First-principles data

Formula & Space group & Case & Method & Remark & Total energy with respect to the P3m1 configuration with 6% unlike-atom pairs [meV/atom] \\
\hline
Mo$_2$Se$_3$Te & P3m1, trigonal & P3m1-type order, 24% pairs of dissimilar atoms & LDA & doubtful: it includes the strain energy of another functional's geometry & -0.004 \\